Simulation summary

alpha-Al2O3 in R-3c, C on Al's site next to La on Al's site, in its lowest form at each charge by HSE06 hybrid DFT (remark: the supercell may bias an open shell's anisotropy; not checked against measurements) → slope of the defect formation energy versus biaxial strain in the (001) plane (tensile positive) for charge state 0 -694 meV/%, rate of change of the formation energy with uniaxial-stress tensile strain along [100], q = 0, lowest value over orientations -346 meV/%, strain derivative of the defect formation energy for uniaxial stress along [100] (tensile strain positive), charge state 0, maximum over defect orientations -176 meV/%
monoclinic ZrO2 in P21/c, Nb on Zr's site next to Y on Zr's site, in its lowest form at each charge by HSEsol (remark: the supercell may bias an open shell's anisotropy; not checked against measurements) → dΔE_f/dε for (001) in-plane biaxial strain (positive in tension), q = -1, εF = 0 at the VBM -97 meV/%, formation energy strain slope, uniaxial tension ∥ [100], q = -1, EF − E_VBM = 0 -72 meV/%
quartz (silicon dioxide) in #154, carbon-gallium pair (C_{O}–Ga_{Si}), in its lowest form at each charge by HSE06 hybrid DFT (remark: the pair may not be bound; the supercell may bias an open shell's anisotropy; depends on the cell's size; not checked against measurements) → dΔE_f/dε for (001) in-plane biaxial strain (positive in tension), q = -2, εF = 0 at the VBM -28 meV/%, minimum ∂E_form/∂ε over orientations, uniaxial tension along [100] with lateral relaxation, charge state -2, Fermi level at Ev -94 meV/%, formation energy change per unit tensile strain under [100] uniaxial stress, highest value over orientations, q = -2, EF at the valence band maximum 54 meV/%